DFT results

AlSe, sheet, +1.5% uniaxial strain along a shortest lattice vector by CHGNet 0.3.0+D3(BJ) (machine-learned potential) → energy relative to the unstrained cell 0.870 meV/atom, uniaxial stress, positive in tension 0.441 N/m
Bi2InSbTe6 [R3m], +1.2% biaxial strain in the (0001) plane by PBE+D3(BJ) → energy relative to the unstrained cell 1.674 meV/atom, mean in-plane stress, positive in tension 0.700 GPa, density of states within about 0.2 eV of the Fermi level 0.046 states/eV per atom